DFT results

crystal	symmetry	case	functional	remark	γ_surf [J m-2]	experimental value
NbW2B4 (niobium tungsten boride)	Immm	(112) slab	r²SCAN	-	2.19	-
In (indium metal)	Fm-3m	(311) slab	r²SCAN+rVV10	-	0.55	In (I4/mmm): mean surface energy = 0.63 J/m² (generally measured just below the melting point)
Mg3TeO6	R-3	(11-20) surface	r²SCAN+rVV10	-	1.49	-
Zr4GeSb7	Pm	(10-1) slab	r²SCAN	-	0.85	-
Rb4BaF5 (rubidium barium fluoride)	I4/m	(100) slab	r²SCAN	-	0.20	-
ordered AgGaTe0.5Se1.5	C2	(210) slab	r²SCAN+rVV10	-	0.48	-
Ba-In compound Ba3In	P63/m	(11-21) slab	r²SCAN	-	0.44	-
Ti-Ag compound Ti2Ag5	I4/mmm	(001) slab	r²SCAN	-	0.97	-
Na-Ag-Ga compound NaAg3Ga2	P6/mmm	(11-21) slab	r²SCAN	-	0.74	-
NaAuF4 (sodium tetrafluoroaurate(III))	I4/mcm	(100) slab	r²SCAN	-	0.24	-
Sb2TeSe2	R-3m	(0001) slab	r²SCAN+rVV10	-	0.16	-
Gd2Mo3O12 (gadolinium molybdate)	C2/c	(11-1) slab	r²SCAN+U	-	0.51	-
V3TcB4 (vanadium technetium boride)	Pmm2	(111) slab	r²SCAN	-	2.97	-
ordered ZnTe0.2Se0.8	P3m1	(11-20) slab	r²SCAN+rVV10	-	0.43	-
Ba2LuBiO6 (barium lutetium bismuth oxide)	R-3	(10-14) slab	r²SCAN	-	1.21	-
SrY2O4 (strontium yttrate)	Cmcm	(130) slab	r²SCAN	-	0.95	-
Sc3IrO6 (scandium iridium oxide)	R-3	(11-23) slab	r²SCAN	may be polar	1.59	-
ordered Mg0.5Hg0.25Zn0.25Se	I-42m	(114) slab	r²SCAN+rVV10	-	0.60	-
Sc2SnSb (scandium tin antimonide)	Cmcm	(111) slab	r²SCAN	-	0.69	-
ZnRh2O4	Fd-3m	(100) surface	r²SCAN	may be polar	1.91	-
Nd2Ta3Si4 (neodymium tantalum silicide)	P21/c	(100) slab	r²SCAN	-	1.38	-
Pr2NCl	P63/mmc	(10-16) slab	r²SCAN+rVV10	-	1.05	-
alpha-copper indium selenide	-	(111) slab	r²SCAN	-	0.52	-
CuInTeS	Cc	(010) slab	r²SCAN	-	0.39	-
BaLaGaO4 (barium lanthanum gallium oxide)	Cmc21	(100) slab	r²SCAN	-	0.93	-
Y2FeCrO6	P21/c	(21-1) surface	r²SCAN	-	1.47	-
Zr2CAs	P63/mmc	(10-12) slab	GGA-PBEsol	-	1.92	-
Sn2Te5 (tin telluride)	C2/m	(10-1) slab	r²SCAN	-	0.15	-
chalcopyrite CGSe	-	(102) slab	r²SCAN	-	0.48	-
CuSiAsS	R3m	(01-18) slab	r²SCAN+rVV10	may be polar	0.87	-
BaRuO4 (barium ruthenium oxide)	I41/a	(001) slab	r²SCAN	-	0.41	-
Ba3TiTa4O15 (barium titanium tantalum oxide)	Pc	(011) slab	r²SCAN	-	1.16	-